Formula, Space group, Case, Functional, Remark, LTC at 300 K with the defect modelled as massless and altering only the interatomic force constants [W/m-K]
3C-SiC, F-43m, "interstitial Mg, charge +2, no free-carrier scattering, 1e20 defects/cm³", HSE06 (partly with r²SCAN force constants) + T-matrix and Boltzmann transport, the same calculation in r2SCAN missed its lab check on dopants that give free carriers; the defect's scattering is probably a little low; may not be converged in the phonon mesh, 322